Simulation summary

Q: What does r2SCAN+rVV10 with HSE06 band edges give for the point defect $\mathrm{V_{Rb}}$ in Rb$_2$Se$_2$ (rubidium selenide) (space group P$\bar{6}$2m) (site 3g at 0.65 0 0.5) (remark: further charges may be stable)?
A: The ZPL position for electron capture by a center of charge 0 is 0.68 eV, the reorganization energy for electron capture by the q = 0 defect is 0.44 eV, the average vibrational quantum for electron capture by a centre of charge 0 is 26 meV, the lower bound on the Huang–Rhys factor S for electron capture in charge state 0 is 16.9 and the classical barrier for electron capture by multiphonon emission at a center of charge 0 is 0.03 eV.